Simulation summary

At the DFT-r2SCAN level, Sn<sub>4</sub>Cu<sub>4</sub>Ce<sub>3</sub> (Immm) shows an average net Bader charge per Ce atom of 1.40 e, an average net Bader charge per Cu atom of -0.32 e and an average net Bader charge per Sn atom of -0.73 e. According to r2SCAN+rVV10 shifted to the HSE06 gap, MnPS<sub>4</sub> (P-1) has a refractive index at 34° from [001] at a wavelength of 589 nm of 2.24, a refractive index at 589 nm in a direction 34° from the b axis of 2.86 and a refractive index at 589 nm nearly normal to the bc plane of 3.81.